Simulation summary

formula & space group & method & result \\
\hline
Co2CuHf4 & R-3m & optB88-vdW & N(E) within ~0.2 eV of EF 1.031 states/eV per atom \\
AlRu5W2 & Amm2 & GGA-PBEsol & N(E) within ~0.2 eV of EF 0.808 states/eV per atom; VRH shear modulus G 107.0 GPa; VRH-averaged elastic modulus E 287.3 GPa; Hill-averaged Poisson ratio 0.343; polycrystalline longitudinal sound velocity 5.780 km s⁻¹; aggregate shear-wave velocity VS 2.827 km s⁻¹ \\
Cr3Co & Pm-3n & HSEsol & N(E) within ~0.2 eV of EF 0.385 states/eV per atom; spin polarisation near the Fermi level 42.01 %; highest spin magnetic moment among all atomic sites 1.899 Bohr magnetons \\
MoRh6Sn & P4/mmm & LDA & N(E) within ~0.2 eV of EF 0.641 states/eV per atom \\